| compound | space group | case | method | remark | pair binding energy (Fermi level at the host's own trapped hole's level, energy released on pairing) [eV] |
|---|---|---|---|---|---|
| monoclinic ZrO2 | P21/c | Mg on Zr's site next to N on O's site | HSE06 | Mg_Zr–N_O(+5) has rearranged away from the named sites; Mg_Zr–N_O(+5) may not be converged; the host may rearrange around Mg_Zr(+2) | 2.58 |